Calculations on Ca1 N2 Zr1 (R-3m) (+0.5% biaxial strain in the (0001) plane) with HSEsol yield a calculated bandgap of 1.36 eV. With DFT-HSE06, we obtain for Ag1 S1 Tl1 (P-6m2) a calculated bandgap of 0.46 eV. Calculations on Co1 Ge2 Ir1 Si2 (R-3m) with DFT-HSE06 yield a calculated bandgap of 0.00 eV. With HSE06+D3(BJ), we obtain for HfZr2S3Se3 (P3m1) a calculated bandgap of 1.31 eV.